Calculated properties

a-GaZnO (Ga:Zn = 1:1), O atom (bonded to 2 Ga and 1 Zn at 1.83 to 2.01 Å), melt-quench model no. 6, without defects
functional: HSE06 on r2SCAN geometries
remark: such values missed their lab check; a learned potential made the glass; the sign means little, as η is near 1
oxygen-17 quadrupolar coupling C_Q: 4.90 MHz

a-InGaO (In:Ga = 2:1), O atom (bonded to 4 In at 2.16 to 2.31 Å), melt-quench model no. 3, without defects
functional: HSE06 on r2SCAN geometries
remark: such values missed their lab check; a learned potential made the glass
oxygen-17 quadrupolar coupling C_Q: -2.58 MHz

a-InGaO (In:Ga = 1:5), O atom (bonded to 2 In and 1 Ga; 2.59 Å from the defect) at an O vacancy with two H 3.9 and 4.1 Å away (charge 0; as two H on metals; the missing O was bonded to 3 Ga; the metals nearest to the vacant site are Ga at 2.1 Å, Ga at 2.1 Å, Ga at 2.8 Å, Ga at 2.9 Å and Ga at 2.9 Å)
functional: LAK on r2SCAN geometries
remark: such values missed their lab check; a learned potential made the glass; includes a lasting rearrangement of the glass
oxygen-17 quadrupolar coupling C_Q: 4.72 MHz

a-InZnO (In:Zn = 5:1), O atom (bonded to 3 In; 3.42 Å from the defect) at interstitial H (charge +1; as a hydroxyl; nearest metals In at 2.6 Å, In at 2.7 Å, In at 2.8 Å, In at 2.9 Å and In at 3.1 Å)
functional: r²SCAN
remark: such values missed their lab check; a learned potential made the glass
oxygen-17 quadrupolar coupling C_Q: 6.09 MHz
η_Q: 0.28

a-InZnO (In:Zn = 1:3), O atom (bonded to 1 In and 3 Zn; 2.59 Å from the defect) at two interstitial H from a split H2 (charge 0; as one H on metal and a hydroxyl; the metals nearest to either H are Zn at 1.6 Å, Zn at 1.7 Å, Zn at 2.5 Å, Zn at 2.5 Å and In at 2.7 Å)
functional: LAK on r2SCAN geometries
remark: such values missed their lab check; a learned potential made the glass; includes a lasting rearrangement of the glass
oxygen-17 quadrupolar coupling C_Q: 2.22 MHz

a-InZnO (In:Zn = 2:1), O atom (bonded to 2 In and 2 Zn at 1.99 to 2.20 Å), melt-quench model no. 5, without defects
functional: HSE06 on r2SCAN geometries
remark: such values missed their lab check; a learned potential made the glass
oxygen-17 quadrupolar coupling C_Q: 4.08 MHz

a-InGaO (In:Ga = 1:1), O atom (bonded to 2 In and 1 Ga; 2.64 Å from the defect) at an O vacancy holding one H (charge -1; as H on metal; the missing O was bonded to 3 In and 1 Ga; nearest metals Ga at 1.5 Å, In at 2.4 Å, In at 2.4 Å, In at 2.5 Å and Ga at 3.6 Å)
functional: HSE06 on r2SCAN geometries
remark: such values missed their lab check; a learned potential made the glass; it may ionize in a larger cell; metals trap two of the electrons, and in HSE06 such forms are almost never as stable as charge +1
oxygen-17 quadrupolar coupling C_Q: 5.27 MHz

a-GaZnO (Ga:Zn = 2:1), O atom (bonded to 3 Ga at 1.87 to 2.01 Å), melt-quench model no. 6, without defects
functional: HSE06 on r2SCAN geometries
remark: such values missed their lab check; a learned potential made the glass
oxygen-17 quadrupolar coupling C_Q: 5.32 MHz

a-In–Ga–Zn–O with cation ratio In:Ga:Zn = 1:4:1, O atom (bonded to 3 Ga; 3.62 Å from the defect) at interstitial H (charge +1; as a hydroxyl; nearest metals Ga at 2.3 Å, Ga at 2.4 Å, Ga at 2.7 Å, Ga at 3.0 Å and Ga at 3.0 Å)
functional: r²SCAN
remark: such values missed their lab check; a learned potential made the glass
oxygen-17 quadrupolar coupling C_Q: 4.71 MHz
η_Q: 0.27

a-In–Ga–Zn–O with cation ratio In:Ga:Zn = 1:3:2, O atom (bonded to 1 Ga and 3 Zn; 2.65 Å from the defect) at interstitial H (charge -1; as H on metal; nearest metals Zn at 1.7 Å, Zn at 1.7 Å, Ga at 2.6 Å, Ga at 3.0 Å and Zn at 3.6 Å)
functional: r²SCAN
remark: such values missed their lab check; a learned potential made the glass; usually not the lowest form at this charge; the sign means little, as η is near 1
oxygen-17 quadrupolar coupling C_Q: -3.43 MHz
η_Q: 0.98

a-InZnO (In:Zn = 1:5), O atom (bonded to 4 Zn at 1.91 to 2.14 Å), melt-quench model no. 4, without defects
functional: r²SCAN
remark: such values missed their lab check; a learned potential made the glass
oxygen-17 quadrupolar coupling C_Q: -2.18 MHz
η_Q: 0.88

a-In–Ga–Zn–O with cation ratio In:Ga:Zn = 1:2:1, O atom (bonded to 1 In and 2 Ga; 2.64 Å from the defect) at an O vacancy holding two H (charge 0; as two H on metals; the missing O was bonded to 2 In, 1 Ga and 1 Zn; nearest metals Zn at 2.1 Å, In at 2.2 Å, Ga at 2.3 Å, In at 2.4 Å and In at 3.3 Å)
functional: r²SCAN
remark: such values missed their lab check; a learned potential made the glass
oxygen-17 quadrupolar coupling C_Q: 5.59 MHz
η_Q: 0.64

a-In–Ga–Zn–O with cation ratio In:Ga:Zn = 1:3:6, O atom (bonded to 2 In and 2 Zn at 2.03 to 2.12 Å), melt-quench model no. 6, without defects
functional: HSE06 on r2SCAN geometries
remark: such values missed their lab check; a learned potential made the glass
oxygen-17 quadrupolar coupling C_Q: 2.75 MHz

a-GaZnO (Ga:Zn = 1:5), O atom (bonded to 4 Zn; to 5 Zn without the defect; 3.16 Å from the defect) at an O vacancy (charge +2; the missing O was bonded to 1 Ga and 2 Zn; nearest metals Ga at 2.4 Å, Zn at 2.7 Å, Zn at 2.7 Å, Zn at 2.7 Å and Zn at 2.8 Å)
functional: HSE06 on r2SCAN geometries
remark: such values missed their lab check; a learned potential made the glass
oxygen-17 quadrupolar coupling C_Q: 4.81 MHz

a-In–Ga–Zn–O with cation ratio In:Ga:Zn = 2:1:3, O atom (bonded to 2 In and 1 Zn; 3.47 Å from the defect) at an O vacancy holding one H (charge -1; as H on metal; the missing O was bonded to 3 In; nearest metals In at 2.1 Å, In at 2.6 Å, In at 2.6 Å, Ga at 2.6 Å and Ga at 3.1 Å)
functional: r²SCAN
remark: such values missed their lab check; a learned potential made the glass; the structure isn't a minimum in HSE06; it may ionize in a larger cell; metals trap two of the electrons, and in HSE06 such forms are almost never as stable as charge +1
oxygen-17 quadrupolar coupling C_Q: 5.26 MHz
η_Q: 0.71

a-InGaO (In:Ga = 3:1), O atom (bonded to 3 In and 1 Ga; 3.88 Å from the defect) at interstitial H (charge -1; as H on metal; nearest metals In at 1.8 Å, In at 1.9 Å, Ga at 2.8 Å, In at 3.1 Å and In at 3.4 Å)
functional: HSE06 on r2SCAN geometries
remark: such values missed their lab check; a learned potential made the glass; usually not the lowest form at this charge
oxygen-17 quadrupolar coupling C_Q: -2.46 MHz

a-In–Ga–Zn–O with cation ratio In:Ga:Zn = 2:3:1, O atom (bonded to 2 In and 1 Ga; 3.45 Å from the defect) at interstitial H (charge +1; as a hydroxyl; nearest metals Zn at 2.5 Å, Ga at 2.6 Å, In at 2.6 Å, In at 2.7 Å and In at 2.7 Å)
functional: r²SCAN
remark: such values missed their lab check; a learned potential made the glass
oxygen-17 quadrupolar coupling C_Q: 5.23 MHz
η_Q: 0.61

Ga2O3 in the amorphous state, O atom (bonded to 3 Ga; 2.84 Å from the defect) at interstitial H (charge -1; as H on metal; nearest metals Ga at 1.7 Å, Ga at 1.8 Å, Ga at 2.6 Å, Ga at 2.9 Å and Ga at 3.2 Å)
functional: HSE06 on r2SCAN geometries
remark: such values missed their lab check; a learned potential made the glass; usually not the lowest form at this charge
oxygen-17 quadrupolar coupling C_Q: 5.33 MHz

amorphous In-Ga oxide (In:Ga = 1:2), O atom (bonded to 1 In and 2 Ga; 2.69 Å from the defect) (the lower in coupling of 2 such) at an O vacancy holding one H (charge +1; as H on metal; the missing O was bonded to 3 Ga; nearest metals Ga at 1.9 Å, Ga at 2.3 Å, Ga at 2.7 Å, Ga at 2.9 Å and Ga at 2.9 Å)
functional: r²SCAN
remark: such values missed their lab check; a learned potential made the glass
oxygen-17 quadrupolar coupling C_Q: 3.29 MHz
η_Q: 0.71

amorphous In-Ga-Zn oxide (In:Ga:Zn = 3:2:1), O atom (bonded to 2 In and 1 Ga; 1.71 Å from the defect) at interstitial H (charge -1; as a hydroxyl; nearest metals In at 2.5 Å, In at 2.6 Å, Ga at 2.6 Å, In at 2.6 Å and In at 2.8 Å)
functional: LAK on r2SCAN geometries
remark: such values missed their lab check; a learned potential made the glass; it may ionize in a larger cell; metals trap two of the electrons, and in HSE06 such forms are almost never as stable as charge +1
oxygen-17 quadrupolar coupling C_Q: 4.40 MHz

In2O3 in the amorphous state, O atom (bonded to 3 In; 3.70 Å from the defect) at interstitial H (charge -1; as a hydroxyl; nearest metals In at 2.5 Å, In at 2.7 Å, In at 2.9 Å, In at 2.9 Å and In at 3.1 Å)
functional: LAK on r2SCAN geometries
remark: such values missed their lab check; a learned potential made the glass; the structure isn't a minimum in HSE06; it may ionize in a larger cell; metals trap two of the electrons, and in HSE06 such forms are almost never as stable as charge +1
oxygen-17 quadrupolar coupling C_Q: 4.63 MHz

a-InZnO (In:Zn = 1:2), O atom (bonded to 1 In and 3 Zn; to 2 In and 2 Zn without the defect; 3.62 Å from the defect) at interstitial H (charge -1; as a hydroxyl; nearest metals In at 2.5 Å, In at 2.6 Å, In at 2.8 Å, In at 2.9 Å and In at 3.3 Å)
functional: HSE06 on r2SCAN geometries
remark: such values missed their lab check; a learned potential made the glass; metals trap two of the electrons, and in HSE06 such forms are almost never as stable as charge +1; includes a lasting rearrangement of the glass
oxygen-17 quadrupolar coupling C_Q: -2.34 MHz

melt-quenched amorphous InGaZnO4 (quench rate 3 K/ps), O atom (bonded to 1 In, 1 Ga and 1 Zn; 3.64 Å from the defect) at an O vacancy (charge +2; the missing O was bonded to 2 In and 2 Zn; nearest metals Zn at 2.1 Å, In at 2.2 Å, In at 2.3 Å, Zn at 2.5 Å and Ga at 2.7 Å)
functional: HSE06 on r2SCAN geometries
remark: such values missed their lab check; a learned potential made the glass; includes a lasting rearrangement of the glass
oxygen-17 quadrupolar coupling C_Q: 3.83 MHz

a-In–Ga–Zn–O with cation ratio In:Ga:Zn = 5:1:6, O atom (bonded to 1 Ga and 2 Zn at 1.80 to 1.96 Å), melt-quench model no. 7, without defects
functional: HSE06 on r2SCAN geometries
remark: such values missed their lab check; a learned potential made the glass
oxygen-17 quadrupolar coupling C_Q: 2.69 MHz

amorphous In-Ga-Zn oxide (In:Ga:Zn = 2:1:1), O atom (bonded to 2 In and 1 Ga; 3.79 Å from the defect) at interstitial H (charge -1; as a hydroxyl; nearest metals Zn at 2.4 Å, Zn at 2.4 Å, Ga at 2.8 Å, In at 2.9 Å and Ga at 3.0 Å)
functional: HSE06 on r2SCAN geometries
remark: such values missed their lab check; a learned potential made the glass; it may ionize in a larger cell; metals trap two of the electrons, and in HSE06 such forms are almost never as stable as charge +1
oxygen-17 quadrupolar coupling C_Q: 5.49 MHz

a-GaZnO (Ga:Zn = 1:2), O atom (bonded to 1 Ga and 3 Zn; 3.12 Å from the defect) at an O vacancy (charge 0; the missing O was bonded to 4 Zn; nearest metals Zn at 1.4 Å, Zn at 1.4 Å, Zn at 1.7 Å, Zn at 3.1 Å and Zn at 3.4 Å)
functional: HSE06 on r2SCAN geometries
remark: such values missed their lab check; a learned potential made the glass
oxygen-17 quadrupolar coupling C_Q: -2.26 MHz